Calculated properties

TiN(001)/a-HfO2/TiN(001) stack, Hf atom (bonded to 5 O at 2.02 to 2.19 Å, 1 F at 2.24 Å and 1 N at 2.70 Å; bonded to the added F; 2.7 Å into the amorphous HfO2 from the electrode's outer plane) at interstitial F (1.7 Å into the amorphous HfO2 from the electrode's outer plane) in a stack by PBEsol ΔSCF on r2SCAN geometries (remark: atoms' shifts narrowly missed their lab check; one small model of the interface; the stack has a lower, rebuilt form; includes a wider rearrangement of the stack; atoms move off their sites; a final state screened by an electron from the metal, up to 1 eV under the poorly screened one; the oxide's binding energies are probably too high) -> Hf 4f BE shift vs. HfF4(g) (solid from EF, gas from E_vac) -7.82 eV